Simulation summary

BaRh in P63/mmc by r²SCAN+rVV10 => layer thickness between outermost nuclei 3.93 Å, layer strain when freed 1.1 %, layer spacing in the crystal 8.46 Å, shortest contact between layers 5.00 Å